| Formula | Space group | Functional | Volume [Å³ per atom] |
|---|---|---|---|
| rhombohedral La3BiS6 | R-3, no. 148 | r2SCAN+rVV10 | 29.4 |